Simulation summary

DFT-PBEsol gives the (110) facet of FrInO2 (space group I-42d) (11.2 Å film) a surface energy of 0.7 J/m². DFT (LDA) predicts that the (100) facet of Ni2AuZn (space group Pmmn) (8.5 Å film) (remark: doubtful: it includes the strain energy of another functional's geometry) has a surface energy of 2.2 J/m². DFT-PBEsol gives the (11-20) facet of Sr6Rh2Ag (space group P-31m) (7.4 Å film) a surface energy of 0.5 J/m². DFT-HSE06 gives the (100) facet of GdNi4As2 (space group P42/mnm) (3.6 Å film) (remark: doubtful: it includes the strain energy of another functional's geometry) a surface energy of 1.3 J/m².